Calculated properties

| compound | space group | system | functional | ρph(300 K) in the ab plane [uOhm cm] | c-axis electron-phonon resistivity at 300 K [uOhm cm] | electron-phonon coupling constant λ | electron mean free path at 300 K [nm] |
|---|---|---|---|---|---|---|---|
| Au3AgCu2 | P4/mmm | on the lattice of Pd3AgCu2 | DFT (PBEsol) | 1.949 | 2.494 | 0.149 | 40.47 |
| Nb2ZnC | P63/mmc | - | DFT (PBEsol) | 50.16 | 52.11 | 0.333 | 6.215 |
| Au2Ag2Sr | I4/mmm | - | r2SCAN meta-GGA | 18.44 | 8.564 | 0.332 | 13.69 |
| ordered Hf0.5Zr0.5Zn | P4mm | - | r2SCAN meta-GGA | 35.46 | 70.02 | 0.597 | 3.787 |